* a free-standing (100) film of 6 cation layers cut from polar orthorhombic (Pca21) Hf0.5Zr0.5O2, polar axis c, Hf and Zr in alternate planes, with 2 HF taken up on each face per 26 Å² cell: r2SCAN+rVV10 (remark: not checked against measurements; the bare film is only metastable) reaction energy per HF taken up by the bare film (negative if exothermic) -2.155 eV
* free-standing (100) slab of antipolar orthorhombic (Pbca) HfO$_{2}$ with 6 cation layers, HF adsorbed on both surfaces at 2 per 26 Å² each, indexed to lattice parameters 10.0, 5.2 and 5.0 Å: one-shot HSE06 on r2SCAN+rVV10 orbitals and geometries (remark: not checked against measurements; the bare film is only metastable) reaction energy per HF taken up by the bare film (negative if exothermic) -2.270 eV